Computed values

Q: What does r2SCAN+D3(BJ) give for a neutral vacancy on the sulfur sublattice in trigonal HfSnS2Te2 (P-3m1, No. 164) (24-atom host supercell)?
A: The DOS within ~0.4 eV of EF is 0.206 states/eV per atom.

Task: estimate the PET-OMat-S (machine-learned potential) result for hexagonal Ca3Mg3In2 (P-62m, No. 189).
Answer: bulk modulus K 31 GPa

Task: estimate the PBEsol result for orthorhombic Co4BC (Fdd2, No. 43).
Answer: DOS within ~0.4 eV of EF 1.097 states/eV per atom and largest normal-mode wavenumber at the simulation cell's Brillouin-zone center 764.1 cm-1

Q: What does PBEsol give for CdHg2SSe2 (Cmc21)?
A: The bulk modulus K is 54 GPa.

Task: estimate the r2SCAN result for Ba2MgAl2As4 (C2/m).
Answer: unit cell dimension a 15.90 Å, b lattice parameter 4.059 Å and cell length c 7.590 Å

Q: What does HSE06 give for monoclinic Rb2Ga2As2O (C2/m, No. 12)?
A: The computed band-gap energy is 1.72 eV.

Q: What does PET-OMat-S (machine-learned potential) give for tetragonal WRuNi2 (I-4m2, No. 119)?
A: The C44 is 126.6 GPa, the Hill-averaged Poisson ratio is 0.321, the longitudinal sound velocity vl (polycrystalline) is 5.417 km s⁻¹, the aggregate shear-wave velocity VS is 2.784 km s⁻¹ and the Debye temperature from elastic wave velocities is 396.3 K.

Q: What does PBEsol give for Ti4InC2P (P-6m2) (remark: without LO-TO splitting)?
A: The highest Γ-point phonon frequency is 622 cm-1.

Task: estimate the r2SCAN+D3(BJ)-ATM result for a neutral Se interstitial in Cu3AsSe4 (Pmn21) (32-atom cell, from the pure elements) (remark: doubtful: it includes the strain energy of another functional's geometry).
Answer: energy of formation 1.52 eV

Task: estimate the PET-OMat-S (machine-learned potential) result for a strontium dopant on a barium site in hexagonal BaPtZn (P6_3/mmc, No. 194) (on 1 of 8 sublattice sites).
Answer: ΔE_sub -0.13 eV

Q: What does DD-RSH-CAM give for tetragonal SrMoO4?
A: The computed largest spacing between adjacent energy levels near the Fermi level is 6.833 eV and the computed electronic gap between occupied and empty levels is 6.833 eV.

Task: estimate the PBEsol result for Fe2PdNi2 (P4/mbm).
Answer: unit cell dimension a 6.740 Å, cell length c 2.620 Å, crystallographic density Dx 9.363 g/cm³, mean distance to the closest neighbouring atom 2.397 Å and closest atom–atom distance 2.341 Å